Calculated properties

1. hexagonal La2O3 (P-3m1), Sr on La's site next to a vacancy of O, charge 0, spin 1/2, on the O site with 6 La at a mean 2.73 Å, about Cs symmetry, nucleus: La with 7 O at 2.36 to 2.72 Å, 6.18 Å from the atom with the most spin: DD-PBE0 on HSE06 geometries (remark: the isotropic part lacks core polarization) isotropic HFCC for lanthanum-139 11.7 MHz, anisotropic HF constant b of ¹³⁹La (defined by A∥ = a + 2b) 0.20 MHz